Calculated properties

SevenNet-0 (machine-learned potential) gives Mo₃Co (#223) a Poisson's ratio (Hill average) of 0.383, a longitudinal speed of sound in a polycrystal of 6.124 km/s, a transverse speed of sound in a polycrystal of 2.664 km/s and an elastic Debye temperature of 364.8 K.

AM05 gives the (110) face of Fe₆PtPdNi₂ (#99) (7.5 Å thin film) a density of states within about 0.2 eV of the Fermi level of 0.966 states/eV per atom, a spin polarisation near the Fermi level of -62.52 % and a largest spin moment on one atom of 3.150 μB.

PBEsol gives the (10-11) surface of Sc4HfN4 (R-3m) (11.0 Å film) a density of states within about 0.2 eV of the Fermi level of 0.512 states/eV per atom.

PBEsol gives a (110) film of CaY2Ru (about 10 Å thick (on the ordered crystal's own axes), with Ba for the outermost Ca) a density of states within about 0.2 eV of the Fermi level of 1.064 states/eV per atom.

HSE06+D3(BJ) predicts that a Ti atom occupying a Bi lattice site (site 2 of 3) in Bi₃InSe₆ (#8) (1 of 9 replaced) has a calculated gap between filled and empty levels of 0.896 eV, a net spin moment of the cell of 1 μB and a largest spin moment on one atom of 0.917 μB.

HSE12 gives the (001) face of Cs₅AuBr₄ (#139) (18.0 Å thin film) (remark: doubtful: it includes the strain energy of another functional's geometry) a surface energy of 0.08 J/m².

r2SCAN+SOC gives the (112̄0) face of Hf₄C₃ (#166) (4.9 Å thin film) a calculated band gap of 0.00 eV.

HSE06@PBE predicts that the (010) face of Ga₂AlPAs₂ (#44) (7.9 Å thin film) has a calculated smallest direct gap of 2.195 eV.

optB88-vdW predicts that a neutral Mo-site vacancy (site 2 of 2) in W₅Mo₃ (#123) (32-atom supercell) has a density of states within about 0.4 eV of the Fermi level of 0.607 states/eV per atom.

PET-OMat-S+D3(BJ) (machine-learned potential) gives Bi₂S₂Te (#12) a volume of 28.0 Å³ per atom.

r2SCAN predicts that the (100) face of Rh₂InSn (#139) (8.7 Å thin film) has a work function of 4.63 eV.

rev-vdW-DF2 predicts that a sheet of SnGeS2Se2 (P21/m) (1 layer) (remark: doubtful) has an electron affinity of 5.81 eV.